DFT-HSE06 run on Cu3 Ga8 Pd2 (No. 65), (010) face, 6.1 Å film (remark: doubtful: it includes the strain energy of another functional's geometry) finished: surface energy σ = 1.20 J m⁻²